Simulation summary

the SiGe (75% Ge)/SiGe (6.25% Ge) heterojunction (substrate: Si$_{0.75}$Ge$_{0.25}$(001)) was studied in HSE06+SOC, where its conduction band step from the first layer to the second layer equals -0.381 eV, its valence band step from the second layer to the first layer equals 0.631 eV, its theoretical energy gap of the first layer equals 0.728 eV and its theoretical energy gap of the second layer equals 0.978 eV.
Within HSE06+SOC, the InGaAs (37.5% In)/In$_{0.0625}$Ga$_{0.9375}$As$_{0.75}$Sb$_{0.25}$ heterojunction (substrate: In$_{0.125}$Al$_{0.875}$As(001)) is found to have a conduction band step from the first layer to the second layer of 0.278 eV, a valence band step from the second layer to the first layer of -0.245 eV, a theoretical energy gap of the first layer of 0.788 eV and a theoretical energy gap of the second layer of 0.822 eV.
Within HSE06+SOC, Zn0.3125Cd0.6875Se/Cd0.375Mg0.625S0.875Se0.125 on InP(001) is found to have a conduction band step from the first layer to the second layer of 0.659 eV, a valence band step from the second layer to the first layer of 0.866 eV, a theoretical energy gap of the first layer of 1.56 eV and a theoretical energy gap of the second layer of 3.08 eV.
Within HSE06+SOC, the GaAsP (18.75% P)/In$_{0.1875}$Al$_{0.75}$Ga$_{0.0625}$P heterojunction (substrate: GaAs(001)) is found to have a conduction band step from the first layer to the second layer of -0.219 eV, a valence band step from the second layer to the first layer of 0.759 eV, a theoretical energy gap of the first layer of 1.46 eV and a theoretical energy gap of the second layer of 2.00 eV.
Within HSE06+SOC, the Al$_{0.625}$Ga$_{0.375}$As$_{0.875}$Sb$_{0.125}$/MgS heterojunction (substrate: GaAs(110)) (remark: this method failed a lab check: barrier for electrons) is found to have a conduction band step from the first layer to the second layer of 0.119 eV.
the SiGe (9.375% Ge)/SiGe (75% Ge) heterojunction (substrate: Si(110)) was studied in HSE06+SOC, where its conduction band step from the first layer to the second layer equals 0.0944 eV, its valence band step from the second layer to the first layer equals -0.706 eV, its theoretical energy gap of the first layer equals 1.04 eV and its theoretical energy gap of the second layer equals 0.428 eV.
In0.6875Ga0.3125As/In0.625Al0.375As on In0.75Al0.25As(001) was studied in HSE06+SOC, where its conduction band step from the first layer to the second layer equals 0.461 eV, its valence band step from the second layer to the first layer equals 0.178 eV, its theoretical energy gap of the first layer equals 0.405 eV and its theoretical energy gap of the second layer equals 1.04 eV.
Within HSE06+SOC, the GaAsP (31.25% P)/ZnSTe (37.5% Te) heterojunction (substrate: Ge(110)) (remark: this method failed a lab check: barrier for electrons) is found to have a conduction band step from the first layer to the second layer of 0.0569 eV.